According to rev-vdW-DF2, MoSe2 (4 layers, stacked AbA BcB CaC AbA) (sites lettered from the bottom, anions in capitals) (remark: not checked against measurements) has a mean electrostatic potential at layer 2's atoms minus layer 1's (from the bottom) of -43.5 mV, a mean electrostatic potential at layer 3's atoms minus layer 2's (from the bottom) of -55.0 mV and a mean electrostatic potential at layer 4's atoms minus layer 3's (from the bottom) of -63.6 mV.

According to r2SCAN, Hf0.5Zr0.5O2 (polar orthorhombic Pca2₁) doped with Gd on 6.25% of the cation sublattice and charge-balanced by vacancies on 1.56% of O sites ((111) film at +3% biaxial strain, one quasi-random Hf15Zr15Gd2O63 cell) (remark: not checked against measurements; the polar phase is strongly distorted) has a mean static permittivity (at fixed strain) of 32.4, a static permittivity normal to the film (at fixed strain) of 31.4, a mean optical permittivity of 4.77, a static permittivity along the long axis a (at fixed strain) of 21.9, a static permittivity along b (at fixed strain) of 33.3 and a static permittivity along the polar axis c (at fixed strain) of 42.1.

At the ωB97X-D3(BJ) level, the product complex of the gas-phase ligand exchange Ir(acac)(CO)2 + AlH(CH3)2 → IrH(CO)2 + Al(acac)(CH3)2 (singlet; acac: acetylacetonate) shows an entropy at 298 K and 1 bar relative to the separated reactants of -180.3 J/(mol K) and a total Hirshfeld charge on the first reactant's atoms of 0.00 e.

According to r2SCAN, Cu solute atom at the [0001]-tilt Σ7 (21-30) symmetric GB in hexagonal close-packed Ru (most stable site, one solute atom per 0.61 nm²) has a shortest Cu-Ru distance from the solute of 2.38 Å, a Bader charge of the Cu solute of 0.02 e and a Voronoi volume of the Cu solute of 13.6 Å³.